At the HSE level, Nb<sub>3</sub>F<sub>7</sub> in I4/mmm shows a calculated VBM–CBM gap of 1.71 eV. According to HSE, Ca<sub>3</sub>SbN in Cmcm has a calculated VBM–CBM gap of 0.00 eV. At the HSE level, ordered BaGe<sub>0.5</sub>Si<sub>3.5</sub>O<sub>9</sub> in P1 shows a calculated VBM–CBM gap of 6.24 eV. At the HSE level, In<sub>2</sub>Te<sub>2</sub>Se in Cc shows a calculated VBM–CBM gap of 1.69 eV.